a-SiO2 with a surface OH coverage of 4.1 per nm², (cyclopentadienyl)trimethoxohafnium adsorbed on a full inhibitor layer of acetic acid (bound by AcOH + OH* → C2H3O2* + H2O; 3.4 per nm²), 1.45 nm² surface unit cell, gas-phase pressure of 10 Pa by transition-state theory on HSE06-D3(BJ)//r²SCAN+rVV10 (remark: not checked against measurements; one patch of a glass that a learned potential made; the slab has a lower form; with estimated vibrations) -> lg θ_eq for molecular adsorption at 250 °C, with no reactions considered -12.5